crystal  space group  case  method  remark  substitution energy [eV]
CrB-type ScSi  Cmcm  Pb substituting for Sc, 1 in 14  HSE06  -  3.73
Cu7Y3Zn2  C2/m, no. 12  Y-site Ta (16-fold site), 1 in every 9 substituted  HSE06  doubtful: it includes the strain energy of another functional's geometry  1.99
Ge2LaO8Ta  I-4, no. 82  Ge-site Al (site 1 of 2), 1 in every 4 substituted  r2SCAN+rVV10  -  -1.33
Mo2Se8TaW  Imm2, no. 44  Mo-site vanadium, 1 in every 4 substituted  LDA  doubtful: it includes the strain energy of another functional's geometry  0.00
Ba5O14V5  P-3m1, no. 164  vanadium-site Hf (site 2 of 3), 1 in every 5 substituted  BEEF-vdW  doubtful  -2.13
Ta3Nb4  I4/mmm  Zr substituting for Ta (site 1 of 2), 1 in 15  HSE06  -  0.53
B2LaO6Sc  R-3, no. 148  La-site Ba, 1 in every 4 substituted  HSE06  doubtful: it includes the strain energy of another functional's geometry  5.10
Ca5P2Sb  Fmmm, no. 69  P-site S, 1 in every 8 substituted  SCAN+rVV10  doubtful: it includes the strain energy of another functional's geometry  -1.35
gamma-molybdenum monocarbide  -  Mo-site Al, 1 in every 18 substituted  HSE06  -  3.16
PdSrTe  P63/mmc, no. 194  Te-site I, 1 in every 18 substituted  HSE06  doubtful  1.78
CrMo2N4Nb  P3m1, no. 156  N-site O (next to 6 Mo), 1 in every 16 substituted  HSE06  doubtful: the cells may differ in a second way, such as a distortion that only some of them made, so their differences needn't come from the stated change  -0.38
O7SbY3  Cmcm, no. 63  Sb-site Sn, 1 in every 4 substituted  LDA  doubtful: it includes the strain energy of another functional's geometry  0.75